Within r2SCAN+rVV10, LiLaTe2 (space group P21/c) is found to have a lowest optical phonon frequency at Γ of 55 cm-1 and a highest zone-centre phonon wavenumber with the longitudinal-optical (LO) correction of 356 cm-1.

Within r²SCAN, La2Ga2I (space group P-6m2, hexagonal) is found to have a lowest optical phonon frequency at Γ of -18 cm-1 and an ω_max(Γ) without LO-TO splitting of 257 cm-1.

Within r2SCAN+rVV10, LiI3·2H2O (space group P1) is found to have a lowest optical phonon frequency at Γ of 40 cm-1 and a highest zone-centre phonon wavenumber with the longitudinal-optical (LO) correction of 3710 cm-1.

Within r2SCAN+D4, TiO(SO4) (titanyl sulfate) (space group Cmc21, orthorhombic) is found to have a lowest optical phonon frequency at Γ of 88 cm-1 and an ω_max(Γ) without LO-TO splitting of 1215 cm-1.